DFT results

When the reactant adduct of the vapor-phase abstraction step RuCl4 + CH3 → RuCl3 + CH3Cl (doublet) is calculated with ωB97X-D3(BJ), the Ru-Cl distance (bond that the reaction breaks) is 2.27 Å, the Ru-Cl Mayer bond order (bond that the reaction breaks) is 1.03, the C-Cl distance (bond that the reaction forms) is 2.95 Å and the C-Cl Mayer bond order (bond that the reaction forms) is 0.00.